Hf0.1667Si0.1667O0.6667 glass, nickel replacing silicon, ⟨…⟩ over sites | DFT-HSE06 (remark: this method missed its lab check; a learned potential made the glass) | vertical level above valence band (charge 0 to -1): 3.03 eV | vertical level below conduction band (charge 0 to -1): 2.91 eV | vertical level above valence band (charge -1 to -2): 4.27 eV | vertical level below conduction band (charge -1 to -2): 1.67 eV